Computed values

compound & symmetry & system & theory & remark & formation enthalpy [eV] \\
\hline
ordered Zr$_{0.5}$Hf$_{0.5}$O$_2$ & P$\bar{4}$m2, tetragonal & neutral Hf self-interstitial, pure-element reservoirs, 24-atom supercell & SevenNet-0+D3(BJ) (machine-learned potential) & - & 3.9 \\
SnGe$_5$ & P3m1, trigonal & neutral Sn vacancy defect, 24-atom simulation cell, Ge-rich chemical potentials & MACE-MPA-0 (machine-learned potential) & - & 1.5 \\
Bi4SeS & P-3m1 & neutral Bi vacancy (next to 3 Bi and 3 S), 36-atom cell, from the pure elements & PBE+D3(BJ) & - & 1.0 \\
YSi$_2$TaO$_8$ & I$\bar{4}$m2, tetragonal & neutral H at an interstitial site, pure-element reservoirs, 36-atom supercell & PET-OMat-S (machine-learned potential) & - & 0.6 \\
ordered Ta$_{0.5}$Nb$_{0.5}$C & P3, trigonal & neutral Ta vacancy defect (site 2 of 3), pure-element reservoirs, 36-atom supercell & DFT-PBEsol & - & 7.0 \\
BiSbSeTe$_2$ & P1, triclinic & neutral antisite Sb on the Bi sublattice (next to 4 Se and 2 Te), pure-element reservoirs, 30-atom supercell & DFT-r2SCAN & doubtful: it includes the strain energy of another functional's geometry & 0.4 \\
GaBSb$_2$ & P$\bar{4}$m2, tetragonal & neutral B self-interstitial, pure-element reservoirs, 32-atom supercell & DFT-r2SCAN & - & 2.0 \\
WGeSi & I4mm, tetragonal & neutral W vacancy defect, -1% biaxial (001) strain, 27-atom supercell, elemental reference states & DFT-PBE & - & 2.0 \\
W3MoSi8 & P2/m & neutral W vacancy (site 1 of 2), 24-atom cell, from the pure elements & r2SCAN+D3(BJ) & - & 3.8 \\
LiLu$_4$AlSe$_8$ & F$\bar{4}$3m, cubic & neutral Cu at an interstitial site, pure-element reservoirs, 28-atom supercell & PBEsol+D3(BJ) & doubtful: it includes the strain energy of another functional's geometry & 1.2 \\
InGaAlAs$_3$ & Pmm2, orthorhombic & neutral antisite Ga on the In sublattice (site 2 of 2), pure-element reservoirs, 24-atom supercell & DFT (LDA) & - & -0.1 \\
3R-CaSi2 & R-3m & neutral Si vacancy, under -1.2% of biaxial strain in the (0001) plane, 48-atom cell, Si-rich & DFT-PBE & doubtful: it includes the strain energy of another functional's geometry & 2.4 \\
ScTaInC & P$\bar{6}$m2, hexagonal & neutral C vacancy defect, pure-element reservoirs, 32-atom supercell & PET-OMat-S (machine-learned potential) & - & 2.9 \\
Co23B6 & Fm-3m & neutral B vacancy, 29-atom cell, Co-rich & PET-OMat-S (machine-learned potential) & - & 1.0 \\
Hf2TiCN2 & P-3m1 & neutral N vacancy, 24-atom cell, from the pure elements & DFT (LDA) & doubtful: it includes the strain energy of another functional's geometry & 4.1 \\
tetragonal barium titanium oxide & P4mm, tetragonal & neutral Ti vacancy defect, pure-element reservoirs, 30-atom supercell & MACE-MPA-0 (machine-learned potential) & - & 13.5 \\
MgZnAl4O8 & Cm & neutral O vacancy (site 1 of 8), 28-atom cell, from the pure elements & MACE-MPA-0 (machine-learned potential) & - & 7.2 \\
Pt5InP & P4/mmm & neutral P vacancy, 28-atom cell, from the pure elements & MACE-MPA-0 (machine-learned potential) & - & 2.8 \\
ordered Si$_{0.5}$Ge$_{2.5}$N$_4$ & Pm, monoclinic & neutral Ge vacancy defect (site 4 of 5), pure-element reservoirs, 42-atom supercell & DFT-PBE & - & 8.7 \\
SnSi$_2$Ge$_3$ & I$\bar{4}$m2, tetragonal & neutral Ge vacancy defect (next to 4 Si), pure-element reservoirs, 54-atom supercell & SevenNet-0 (machine-learned potential) & - & 2.3 \\
TaVN2 & P3 & neutral V vacancy (site 2 of 3), 36-atom cell, from the pure elements & DFT (LDA) & doubtful: it includes the strain energy of another functional's geometry & 5.5 \\
HfTeS$_2$ & P2$_1$/m, monoclinic & neutral Hf vacancy defect, pure-element reservoirs, 32-atom supercell & r2SCAN+D3(BJ) & - & 6.8 \\
D022 TaAl3 & I4/mmm & neutral Ta vacancy, 36-atom cell, Ta-rich & DFT-PBE & - & 1.8 \\
CdHg$_2$Zn$_3$Te$_6$ & P3m1, trigonal & neutral antisite Cd on the Hg sublattice (site 2 of 2), pure-element reservoirs, 36-atom supercell & DFT-PBE & doubtful: it includes the strain energy of another functional's geometry & -0.6 \\
CuNiSe$_2$ & P3m1, trigonal & neutral antisite Se on the Cu sublattice (site 1 of 3), pure-element reservoirs, 36-atom supercell & DFT (LDA) & doubtful: it includes the strain energy of another functional's geometry & 0.8 \\
ordered Ta$_{0.5}$Nb$_{0.5}$Co$_3$ & P$\bar{6}$m2, hexagonal & neutral Co vacancy defect (site 1 of 2), pure-element reservoirs, 24-atom supercell & DFT-PBEsol & - & 2.1 \\
ordered Sn$_{0.5}$Si$_{0.5}$O$_2$ & Pc, monoclinic & neutral Sn vacancy defect, pure-element reservoirs, 24-atom supercell & PBE+D3 & - & 8.6 \\
Zr3TiN4 & P4/mmm & neutral Zr vacancy (site 2 of 2), under +0.75% of biaxial strain in the (001) plane, 32-atom cell, from the pure elements & PET-MAD-S 1.6 (machine-learned potential) & - & 3.3 \\
ordered Mg$_{0.4}$Zn$_{0.6}$O & R3m, rhombohedral & neutral O vacancy defect (site 4 of 5), pure-element reservoirs, 30-atom supercell & SevenNet-0 (machine-learned potential) & - & 4.9 \\
ordered Mg$_{0.5}$Cd$_{0.25}$Zn$_{0.25}$O & P3m1, trigonal & neutral Zn self-interstitial, pure-element reservoirs, 32-atom supercell & DFT (LDA) & doubtful: it includes the strain energy of another functional's geometry & 1.5 \\
ordered Mg$_2$Sn$_{0.5}$Si$_{0.5}$O$_4$ & F$\bar{4}$3m, cubic & neutral antisite Sn on the Mg sublattice, pure-element reservoirs, 28-atom supercell & revTPSS & doubtful: it includes the strain energy of another functional's geometry & 5.5 \\
Ni$_3$IrSi$_4$ & Pm, monoclinic & neutral antisite Si on the Ni sublattice (site 1 of 3), pure-element reservoirs, 32-atom supercell & PET-OMat-S (machine-learned potential) & - & 2.0 \\